Computed values

PBEsol predicts that C$_2$Cr$_4$GeLa$_2$Si$_3$ [I4mm] has a volume of 14.3 Å^3/atom.

PBEsol gives Sn$_2$Te$_5$Zn$_3$ [C2/m] a volume of 25.8 Å^3/atom.

r2SCAN gives Ag$_3$Sc$_2$ [I4/mmm] (at a pressure of 2.5 GPa) a volume of 18.7 Å^3/atom.

optB88-vdW predicts that Pb$_3$Te$_5$Zn$_2$ [R3m] has a volume of 35.0 Å^3/atom.

WC gives Cu$_2$S$_3$Si [Cmc2$_1$] a volume of 17.2 Å^3/atom.

optB88-vdW predicts that ZnCd2C3N6 [C2/m] (+2% biaxial strain in the (010) plane) has a volume of 13.0 Å^3/atom.

PBEsol+D3(BJ) predicts that GeI$_2$Sr$_4$Te [P2/m] (uniaxial strain ∥ [100]: +1.5%) has a volume of 35.1 Å^3/atom.

GAM gives Ti$_4$W [I4/m] a volume of 16.9 Å^3/atom.